First-principles data

- model ruthenium native oxide, disordered RuO2 on Ru(0001), OH density 3.8 per nm², reaction WF6 → WF5* + F* (with further changes of bonds), 1.57 nm² cell: RPBE//r2SCAN+rVV10 (remark: not checked against measurements; its electronic state is in doubt; one patch of a glass that a learned potential made; other bonds change too) reaction energy (from the separated reactants to the adsorbed products, with the surface annealed) -0.38 eV
- rhombohedral TiBaO3, boron at an interstitial site (B_{i}): r²SCAN Bader charge of the B atom (defect charge +3) 2.37 e
- gaseous SbH2(iPr), name: dihydrido(isopropyl)antimony: r2SCAN-D4//ωB97X-D3(BJ) (remark: not checked against measurements; the ion is at best metastable) adiabatic electron affinity -0.47 eV, anion vertical detachment energy 0.60 eV
- (110) face of rutile TiO2 without adsorbates, top Ti atom (originally bonded to 5 O) carrying 3 CH3COO (the surface has 3 H on its O atoms), 1.15 nm² cell: r2SCAN+rVV10 (remark: a state may be metastable; sensitive to the slab's thickness) Bader charge of the Ti atom 2.36 e, total Bader charge of the ligands -1.90 e, outward displacement of the Ti atom 1.82 Å, length of the Ti atom's shortest bond to the surface 1.87 Å, number of the Ti atom's remaining bonds to the surface 3
- Sn-doped Ir(111) (one substitutional Sn in the topmost layer): rev-vdW-DF2 height of Sn above the clean surface's top atoms 0.50 Å, displacement of Sn from the lattice site 0.50 Å, distance from Sn to the nearest Ir 2.83 Å, Bader charge of Sn 0.74 e, largest displacement of a host atom 0.05 Å
- unpassivated, adsorbate-free Si(001) surface, 2×1, reaction NH3(g) → NH2* + H* (dissociative adsorption) at the two atoms of one dimer (bare Si and bare Si), 2.36 nm² cell: rev-vdW-DF2//r2SCAN+rVV10 (remark: not checked against measurements) adsorption energy before reaction (negative if bound) -1.48 eV, reaction energy (from the separated reactants to the product) -2.10 eV
- Al-doped HfO2/SiO2/Si(001), model's 4 Hf atoms bonded to five O in the amorphous HfO2 in a stack: PBEsol on HSE06 geometries (remark: atoms' shifts narrowly missed their lab check; one small model of the interface; the frozen core made Hf's shifts 21% too large in test molecules) mean initial-state Hf 4f binding-energy shift (relative to the mean line inside the amorphous HfO2) -0.39 eV, lowest initial-state Hf 4f binding-energy shift (relative to the mean line inside the amorphous HfO2) -0.79 eV, highest initial-state Hf 4f binding-energy shift (relative to the mean line inside the amorphous HfO2) -0.18 eV
- CaF2 (Fm-3m), interstitial F next to interstitial H, in its lowest form at each charge: HSE (remark: not checked against measurements) relaxation volume (charge +1, Fermi level at the valence band top) 15.9 Å³, relaxation volume (charge +1, Fermi level at the conduction band bottom) 28.1 Å³
- W–H bond cleavage in adsorbed WH on W(110), leaving W* and H*: rev-vdW-DF2 (remark: this method missed its lab check) activation barrier from the adsorbed reactant 0.14 eV
- bare AlN(10-10) surface, surface Al atom (bonded to 3 N, and to S of the adsorbate; level with the adsorbate-free surface's top heavy atom; Al-N 1.85 to 1.91 Å, Al-adsorbate S 2.39 Å) beside reacted EtSH (split into C2H5S (on Al) and H (on N)), coverage 1.08 per nm²: r2SCAN on r2SCAN+rVV10 geometries (remark: other products may be lower) Bader charge of Al (ground state) 2.37 e, Bader charge of Al (with the core hole, counting its charge) 2.46 e
- the aqueous cleavage of the Si-Si bond of SiH(SiH3)F-SiH3 (a cluster model of silicon) by water, 3 further explicit waters, in pure water, associative path: PBE0-D3(BJ)/SMD//B3LYP-D4 (remark: this method missed its lab check) Gibbs energy barrier at 25 °C (largest rise from the reactants or any minimum reached first) 89.6 kJ/mol, log10 of the Eyring rate per bond in s⁻¹ (25 °C, in pure water) -2.9
- amorphous Al2O3 surface with an OH density of 7.2 nm⁻², reaction O-[C2H5]* + MoCl5 → O-MoCl4* + [C2H5]Cl at a full inhibitor layer of iodoethane (bound by EtI + H* → C2H5* + HI; 4.5 per nm²), 1.11 nm² cell: optB88-vdW//r2SCAN+rVV10 (remark: not checked against measurements; from a constrained structure, not a true saddle; one patch of a glass that a learned potential made; the slab has a lower form) transition-state energy (relative to the separated reactants) 1.43 eV, activation barrier (from the adsorbed state) 2.85 eV